Computed values

Calculations on carbon at a substitutional site adjacent to an interstitial chlorine atom (C_{Si}–Cl_{i}) in diamond cubic silicon in Fd-3m, no. 227 (charge +1, C1 symmetry, local vibrational mode: the 3rd highest of 3) with r²SCAN yield a Δω_harm (¹²C→¹³C at defect C) of -17.1 cm-1.